surface step SiCl2OCH(CH3)2* → CH3CH(CH3)O* + SiCl2* on silicon/titanium-terminated C54-TiSi2(131), cell axes a < b < c by rev-vdW-DF2 (remark: the saddle has no imaginary mode on a rigid slab; the barrier may be too low, as DFT didn't follow the whole path) => O-Si bond length in the transition state (breaking bond) 2.67 Å, net adsorbate charge at the transition state from Bader analysis -0.92 e, E_ZPE(TS) − E_ZPE(IS) -0.03 eV